First-principles data

When hexagonal SrAg5(10-10) deposited on trigonal SrZn2P2(0001) is calculated with r2SCAN+rVV10 with HSE06 band edges (remark: this method failed a lab check: a barrier's change between two metals on one substrate), the electron barrier is 0.51 eV and the hole barrier is 0.93 eV. When Zr2Rh deposited on 6H-SiC(0001) is calculated with r2SCAN with HSE06 band edges (remark: this method failed its lab check), the electron barrier is 1.13 eV and the hole barrier is 1.78 eV. We ran r2SCAN+rVV10 with HSE06 band edges on Ir(111) on an Al2SiO5(001) substrate and found that its electron barrier is 4.35 eV. When orthorhombic SrNbO3(100) deposited on orthorhombic GdScO3(001) is calculated with r2SCAN+rVV10 with HSE06 band edges (remark: this method failed a lab check: a barrier's change between two metals on one substrate; 4f levels left out), the electron barrier is 2.30 eV and the hole barrier is 3.99 eV. When Rh2Si deposited on SiGe(100) is calculated with r2SCAN with HSE06 band edges, the electron barrier is 0.78 eV and the hole barrier is 0.25 eV. We ran r2SCAN+rVV10 with HSE06 band edges on cubic Ir(110) deposited on orthorhombic LaCrO3(001) (remark: this method failed a lab check: a barrier's change between two metals on one substrate) and found that its electron barrier is 2.43 eV and its hole barrier is 1.97 eV. When Cd(0001) on a BaF2(111) substrate is calculated with r2SCAN+rVV10 with HSE06 band edges, the electron barrier is 3.03 eV. We ran r2SCAN with HSE06 band edges on Fe3Ga on 3C-SiC(001) (remark: this method failed its lab check) and found that its electron barrier is 0.46 eV and its hole barrier is 1.76 eV. We ran r2SCAN meta-GGA on substitutional Ge on the Si site at the TiSi(010)/Si(110) interface (1.59×10¹⁴ cm⁻²) (remark: an idealized interface; this method failed its lab check) and found that its electron barrier is 0.29 eV and its hole barrier is 0.49 eV. When Ir2Si deposited on CdS(0001) is calculated with r2SCAN with HSE06 band edges (remark: this method failed its lab check), the electron barrier is 0.39 eV and the hole barrier is 1.77 eV. When MoIr3 deposited on AlN(0001) is calculated with r2SCAN with HSE06 band edges (remark: this method failed its lab check), the electron barrier is 3.24 eV and the hole barrier is 2.36 eV. We ran r2SCAN+rVV10 with HSE06 band edges on TiN(001) on a Mg2SiO4(100) substrate and found that its electron barrier is 2.08 eV. When YAu deposited on diamond(110) is calculated with r2SCAN with HSE06 band edges (remark: this method failed its lab check), the electron barrier is 4.16 eV and the hole barrier is 1.13 eV. When ML HfS2 supported on Sc(0001) is calculated with r2SCAN+rVV10 with HSE06 band edges (remark: this method failed a lab check: a barrier's change between two contacts, against spectra), the electron barrier is 0.369 eV and the hole barrier is 1.685 eV. We ran r2SCAN+rVV10 with HSE06 band edges on Pnma TiB(001) on I4/mcm RbN3(001) (remark: this method failed a lab check: a barrier's change between two metals on one substrate) and found that its electron barrier is 2.30 eV and its hole barrier is 3.26 eV. When Zn(0001) on HfSiO4(101) (zircon structure) is calculated with r2SCAN+rVV10 with HSE06 band edges, the electron barrier is 3.09 eV. We ran r2SCAN with HSE06 band edges on Ti2N deposited on Ge(110) (remark: this method failed its lab check) and found that its electron barrier is 0.54 eV and its hole barrier is 0.11 eV. When ML WS2 supported on Ru(10-10) is calculated with r2SCAN+rVV10 with HSE06 band edges (remark: this method failed a lab check: a barrier's change between two contacts, against spectra), the electron barrier is 0.901 eV and the hole barrier is 1.165 eV. When Ir deposited on BP(110) is calculated with r2SCAN with HSE06 band edges (remark: this method failed a lab check: a barrier's change between two contacts on one III–V crystal; this method failed a lab check: a barrier's change between two nitrides or other such compounds on Si or Ge), the electron barrier is 1.31 eV and the hole barrier is 0.64 eV. When P63/mmc Ru(0001) on Pnma Sb2Se3(100) is calculated with r2SCAN+rVV10 with HSE06 band edges (remark: this method failed a lab check: a barrier's change between two metals on one substrate), the electron barrier is 0.91 eV and the hole barrier is 0.44 eV. When Au(001) on C(001) (diamond structure) is calculated with r2SCAN+rVV10 with HSE06 band edges, the electron barrier is 4.24 eV. We ran r2SCAN+rVV10 with HSE06 band edges on cubic ZrRu(110) deposited on monoclinic Cu2SnS3(010) (remark: this method failed a lab check: a barrier's change between two metals on one substrate) and found that its electron barrier is -0.25 eV and its hole barrier is 0.85 eV. We ran r2SCAN+rVV10 with HSE06 band edges on Pm-3m TiRu(100) on Ibam SiSe2(010) (remark: this method failed a lab check: a barrier's change between two metals on one substrate) and found that its electron barrier is 0.96 eV and its hole barrier is 1.70 eV. We ran r2SCAN+rVV10 with HSE06 band edges on hexagonal Os(0001) deposited on trigonal Ge2As2Te5(0001) (remark: this method failed a lab check: a barrier's change between two metals on one substrate) and found that its electron barrier is 0.05 eV and its hole barrier is 0.40 eV. We ran r2SCAN+rVV10 with HSE06 band edges on orthorhombic LaRh(010) deposited on orthorhombic BaCu4S3(010) (remark: this method failed a lab check: a barrier's change between two metals on one substrate) and found that its electron barrier is -0.10 eV and its hole barrier is 0.97 eV. We ran r2SCAN+rVV10 with HSE06 band edges on cubic SrMg(110) deposited on tetragonal ThCl4(101) (remark: this method failed a lab check: a barrier's change between two metals on one substrate) and found that its electron barrier is 0.44 eV and its hole barrier is 4.64 eV. We ran r2SCAN+rVV10 with HSE06 band edges on rhombohedral Bi3Se4(0001) deposited on tetragonal SnO(001) (remark: this method failed a lab check: a barrier's change between two metals on one substrate) and found that its electron barrier is 0.09 eV and its hole barrier is 0.15 eV. We ran r2SCAN+rVV10 with HSE06 band edges on orthorhombic HfSi(110) deposited on cubic FeSi(110) (remark: this method failed a lab check: a barrier's change between two metals on one substrate) and found that its electron barrier is 0.78 eV and its hole barrier is 0.67 eV. We ran r2SCAN+rVV10 with HSE06 band edges on Co(0001) on a diamond-type C(111) substrate and found that its electron barrier is 3.90 eV. When C impurity on a mixed (Ge,Si) site at the interface between C49-TiSi2(010) and Si0.5Ge0.5(001) (1.62×10¹⁴ cm⁻²) is calculated with r2SCAN meta-GGA (remark: another sort of site lies lower; a lone dopant may differ; an idealized interface; this method failed its lab check), the electron barrier is 0.36 eV and the hole barrier is 0.23 eV. We ran r2SCAN with HSE06 band edges on Nb4N5 deposited on c-BN(110) (remark: this method failed its lab check) and found that its electron barrier is 2.89 eV and its hole barrier is 2.89 eV. When Ni2B deposited on F-terminated diamond(111) is calculated with r2SCAN with HSE06 band edges (remark: this method failed its lab check), the electron barrier is 1.03 eV and the hole barrier is 4.27 eV.